{"formula": "Co15PbBa16O48", "sg": "P-1", "xc": "r2SCAN+U", "remark": "the magnetic order is undecided", "highest magnetic moment on any atom [Bohr magnetons]": 0.96, "saturation magnetization [T]": 0.03, "ferromagnetic stabilization energy relative to the lowest competing magnetic order [meV per magnetic atom]": -4}
{"formula": "Nb2BaRb2O7", "sg": "C2/m", "xc": "r2SCAN", "elongation of the crystal's equilibrium form": 1.03, "flatness of the Wulff construction": 3.94, "Wulff area ratio A_{hkl}/A_total for the dominant form [%]": 69, "average surface energy γ_avg of the Wulff particle [J/m^2]": 0.33, "formation energy of a 5-nanometer particle [eV/atom]": -2.805, "sphericity Ψ of the equilibrium particle shape": 0.66}
{"formula": "chalcopyrite BeSiAs2", "xc": "G0W0 with spin-orbit coupling", "calculated band gap Eg [eV]": 1.82}
{"formula": "MoNb2Hf", "sg": "Fm-3m", "case": "(110) facet", "xc": "r2SCAN", "E_vac − EF [eV]": 4.36}
{"formula": "Al7Cu24Si", "sg": "Imm2", "xc": "r2SCAN", "formation enthalpy [eV/atom]": -0.18}
{"formula": "Ca2VPt7P3", "sg": "I-4m2", "xc": "r2SCAN", "calculated band gap Eg [eV]": 0.00}
{"formula": "YNiRh2B", "sg": "P4/mmm", "case": "(100) surface", "xc": "RPA, on RPBE's structures", "E_ads(H) from the RPA [eV]": -0.62, "CO adsorption energy E_ads calculated within the random-phase approximation (RPA) [eV]": -1.90, "ΔE_H* − ΔE_CO* at the RPA level [eV]": 1.28}
{"formula": "Ca9Sr23O32", "sg": "P4/mmm", "xc": "r2SCAN0", "calculated band gap Eg [eV]": 5.94}
{"formula": "AlCr4", "sg": "I4/mmm", "xc": "r2SCAN", "magnetization M [μB/atom]": 0.00}
{"formula": "WVAsP", "sg": "Pmn2_1", "case": "(011) facet", "xc": "RPBE", "H adsorption energy (RPBE) [eV]": -0.84, "OH adsorption energy (RPBE) [eV]": -1.08, "RPBE-calculated ΔE_ads(H) − ΔE_ads(OH) [eV]": 0.24}
{"formula": "Cu2DyGe2", "sg": "I4/mmm", "case": "(103) facet", "xc": "r2SCAN", "E_vac − EF [eV]": 4.16}
{"formula": "Sc2InTe", "sg": "P63/mmc", "xc": "r2SCAN+rVV10", "density [g/cm³]": 5.48, "decomposition energy ΔEd (compound minus competing phases) [meV/atom]": 152, "cohesive energy per atom [eV/atom]": 4.21, "total density of states (TDOS) at EF [per eV per atom]": 0.67}
{"formula": "TeSe", "sg": "P1", "case": "interstitial Al", "xc": "r2SCAN+rVV10, against HSE06's band edges", "deepest defect energy level (above the VBM or below the CBM, whichever is closer) [eV]": 0.43}
{"formula": "TaTe4", "sg": "P4/mcc", "xc": "r2SCAN", "formation enthalpy [eV/atom]": -0.28}
{"formula": "Ga2AlN3", "sg": "Cmc21", "xc": "r2SCAN", "density [g/cm³]": 5.22, "decomposition energy ΔEd (compound minus competing phases) [meV/atom]": 1, "cohesive energy per atom [eV/atom]": 4.92}
{"formula": "BiSc2S", "sg": "Pnma", "xc": "r2SCAN", "density [g/cm³]": 6.00, "decomposition energy ΔEd (compound minus competing phases) [meV/atom]": 12, "cohesive energy per atom [eV/atom]": 4.80, "total density of states (TDOS) at EF [per eV per atom]": 0.34}